DFT-PBEsol predicts that a neutral zinc-site vacancy (V<sub>Zn</sub>) in Sc<sub>3</sub>Zn<sub>2</sub>Ga (P-3m1, trigonal) (pure-element reservoirs, 36-atom supercell) has a ΔE<sub>f</sub> of 1.60 eV.

DFT-r2SCAN predicts that a neutral gold interstitial (Au<sub>i</sub>) in Sr<sub>2</sub>Au<sub>2</sub>Ge<sub>3</sub> (P2<sub>1</sub>/m, monoclinic) (pure-element reservoirs, 28-atom supercell) has a ΔE<sub>f</sub> of 0.86 eV.

MACE-MPA-0 (machine-learned potential) predicts that a neutral oxygen-site vacancy (V<sub>O</sub>) (4-fold site) in RuAgO<sub>3</sub> (Pmmm, orthorhombic) (pure-element reservoirs, 30-atom supercell) has a ΔE<sub>f</sub> of 2.07 eV.

DFT-PBEsol gives a neutral titanium-site vacancy (V<sub>Ti</sub>) in TiSiGe (Fdd2, orthorhombic) (pure-element reservoirs, 36-atom supercell) a ΔE<sub>f</sub> of 3.71 eV.

GAM predicts that a neutral Ta interstitial in Ta2W2Mo3P7 (P3m1) (56-atom cell, from the pure elements) (remark: doubtful: it includes the strain energy of another functional's geometry) has a ΔE<sub>f</sub> of 4.09 eV.

MACE-MPA-0 (machine-learned potential) predicts that a neutral oxygen interstitial (O<sub>i</sub>) in ScIn<sub>2</sub>GaO<sub>6</sub> (Cm, monoclinic) (pure-element reservoirs, 30-atom supercell) has a ΔE<sub>f</sub> of 1.12 eV.

DFT-PBEsol gives a neutral zirconium-on-manganese antisite defect (Zr<sub>Mn</sub>) in MnZrO<sub>3</sub> (R3c, rhombohedral) (pure-element reservoirs, 40-atom supercell) (remark: doubtful: two programs disagree under PBEsol) a ΔE<sub>f</sub> of -1.90 eV.

BEEF-vdW predicts that a neutral N vacancy in Sr2PtNSb (P4/mmm) (30-atom cell, from the pure elements) has a ΔE<sub>f</sub> of 1.72 eV.

DFT-PBEsol gives a neutral helium interstitial (He<sub>i</sub>) in TiNi<sub>2</sub>Al<sub>5</sub> (I4/mmm, tetragonal) (pure-element reservoirs, 32-atom supercell) a ΔE<sub>f</sub> of 4.81 eV.

DFT-PBEsol gives a neutral carbon interstitial (C<sub>i</sub>) in ZrCuAl<sub>2</sub> (P4/mmm, tetragonal) (pure-element reservoirs, 32-atom supercell) a ΔE<sub>f</sub> of 0.72 eV.

PET-OMAD-S (machine-learned potential) gives a neutral palladium-on-bismuth antisite defect (Pd<sub>Bi</sub>) (5-fold site) in Sr<sub>2</sub>Pd<sub>4</sub>GeBi<sub>3</sub> (P-4m2, tetragonal) (pure-element reservoirs, 30-atom supercell) a ΔE<sub>f</sub> of 1.41 eV.

DFT-r2SCAN predicts that a neutral Al vacancy (next to 4 P) in In3Al3P5Sb (Cm) (36-atom cell, from the pure elements) (remark: doubtful) has a ΔE<sub>f</sub> of 4.97 eV.